DFT results

(001)-stacked superlattice of perovskite-structured SrTiO3 and SrHfO3, 1 and 1 cation planes in turn, stress-free, space group Pc; r2SCAN+rVV10 (remark: not checked against measurements; its symmetry isn't settled); largest displacement of O from its ideal site: 0.51 Å